Calculated properties

| compound | symmetry | system | method | remark | E$_{f}$ [eV atom⁻¹] |
|---|---|---|---|---|---|
| Nb$_{4}$S$_{3}$Se$_{3}$ | P-1 | 2/2 SL | r2SCAN+D3(BJ) | doubtful: it includes the strain energy of another functional's geometry | -1.19 |
| BCMn$_{4}$ | P4/mcc | 1/1 SL | DFT (r2SCAN) | doubtful: it includes the strain energy of another functional's geometry | 0.16 |
| Co$_{2}$HfNi$_{2}$Pt | P-4m2 | 4/4 SL | DFT (PBEsol) | - | -0.45 |
| MgCuAgSnTe4 | P222 | 1 + 1 superlattice | DFT (LDA) | doubtful: it includes the strain energy of another functional's geometry | -0.16 |
| GaIrV$_{6}$ | F4$_{1}$32 | 2/2 SL | OFR2 | doubtful: it includes the strain energy of another functional's geometry | -0.38 |
| Ge$_{2}$LaPdSi | I4mm | - | PET-OMat-S (machine-learned potential) | - | -0.70 |
| Al$_{2}$InY | P4/mmm | - | DFT (PBEsol) | - | -0.43 |
| Ba$_{2}$CuGe$_{3}$Zn$_{4}$ | P-4m2 | - | PET-OMAD-S (machine-learned potential) | - | -0.33 |